Simulation summary

formula; space group; case; theory; remark; result
NiSi₂; Fm3̄m; niobium-for-nickel substitution (Nb_Ni), chemical potentials bounded by the elemental phases or spontaneous vacancy formation, competing compounds not considered; DFT-r2SCAN; not checked against measurements; "Nb impurity formation energy in the Ni-rich limit, referenced to bulk Nb 2.19 eV; Nb impurity formation energy in the Si-rich limit, referenced to bulk Nb 1.86 eV"
additional molybdenum atom in the amorphous La₂Si₂O₇ matrix; -; total charge +2, EF halfway between the band edges, sample mean over cells with the metal at each cell's lowest-energy site; DFT-r2SCAN; "not checked against measurements; a learned potential made the glass"; "insertion energy relative to bulk Mo 1.52 eV; solution energy relative to a free Mo atom -4.10 eV"
Ta₂C; P3̄m1; tin-for-tantalum substitution (Sn_Ta), chemical potentials bounded by the elemental phases or spontaneous vacancy formation, competing compounds not considered; optB86b-vdW on r²SCAN geometries; not checked against measurements; "Sn impurity formation energy in the Ta-rich limit, referenced to bulk Sn 3.31 eV; Sn impurity formation energy in the C-rich limit, referenced to bulk Sn 2.32 eV"
Ti₂N; P4₂/mnm; interstitial iron (Feᵢ); RPBE on r²SCAN geometries; not checked against measurements; heat of solution of Fe from bulk iron 3.30 eV
Re; P63/mmc; Fe on Re's site; optB86b-vdW on r²SCAN geometries; not checked against measurements; heat of solution of Fe from bulk iron 0.22 eV
Ni2Al3; P-3m1; Ge on Al's site, the lowest of the inequivalent sites; optB86b-vdW on r²SCAN geometries; not checked against measurements; heat of solution of germanium (references: bulk Ge and bulk Al) 0.43 eV
TiAlN2; I41/amd; S trapped at a vacancy of Ti, S next to 2 N, one Al atom moved from its own site to a site of Ti, including the vacancy's formation, S taken from S2 gas, removed Ti referred to the pure element; r²SCAN+rVV10 on rescaled r²SCAN geometries; not checked against measurements; "heat of solution without zero-point correction 6.36 eV; ZPE-corrected solution energy (ZPE from r2SCAN) 6.41 eV"
TiC; Fm3̄m; scandium-for-titanium substitution (Sc_Ti), chemical potentials bounded by the elemental phases or spontaneous vacancy formation, competing compounds not considered; PBEsol on r²SCAN geometries; not checked against measurements; "Sc impurity formation energy in the Ti-rich limit, referenced to bulk Sc 0.17 eV; Sc impurity formation energy in the C-rich limit, referenced to bulk Sc -0.50 eV"
TiSi2; Fddd; interstitial Sb; RPBE on r²SCAN geometries; "not checked against measurements; it pushes an atom of Si off its site"; heat of solution of Sb from bulk antimony 3.28 eV
Ru2Al3; I4/mmm; Ta on Al's site, the lowest of the inequivalent sites; PBEsol on r²SCAN geometries; not checked against measurements; heat of solution of tantalum (references: bulk Ta and bulk Al) -0.17 eV
NbSi₂; P6₂22; interstitial silver (Agᵢ); PBEsol on r²SCAN geometries; not checked against measurements; heat of solution of Ag from bulk silver 4.84 eV
amorphous phase of GeSe₂; -; one Kr atom, lowest-energy interstitial site of one cell, centre 3.64 Å from the nearest pristine host atom, shortest contact with the host Kr···Se 3.75 Å; r²SCAN on r²SCAN+rVV10 geometries; "not checked against measurements; a learned potential made the glass"; energy of solution from the gas phase (negative if energetically favourable) -0.04 eV